DFT results

Formula; System; Theory; Remark; ³⁵Cl isotropic hyperfine coupling constant [MHz]; Anisotropic HFCC b for ³⁵Cl (A∥ = a_iso + 2b) [MHz]
alpha-alumina; defect pair of a Cl-on-O substitution and a Zr-on-Al substitution, charge +1, spin 1/2, about C1 symmetry, nucleus: Cl with 3 Al at 2.13 to 2.27 Å and 1 Zr at 2.39 Å, part of the defect, 2.39 Å from the atom with the most spin; DD-PBE0 on HSE06 geometries; the isotropic part lacks core polarization; -1.85; 1.21
4H-silicon carbide; defect pair of a B-on-Si substitution and a Cl-on-C substitution, 4H polytype, charge +1, spin 1/2, on the hexagonal site of C and the quasi-cubic site of Si, about C1 symmetry, nucleus: Cl with 3 Si at 2.20 to 2.48 Å and 1 B at 2.36 Å, part of the defect, 2.48 Å from the atom with the most spin; DD-PBE0 on HSE06 geometries; the isotropic part lacks core polarization; 62.4; 1.68